Calculated properties

We ran DFT (PBEsol) on half-Heusler BiNiY (+3% biaxial strain parallel to (001), zero out-of-plane strain) and found that its mean nearest-neighbour (NN) spacing is 2.823 Å, its shortest Y–X distance (X in the first shell) is 2.823 Å and its largest Y–ligand distance in the first coordination shell is 2.823 Å.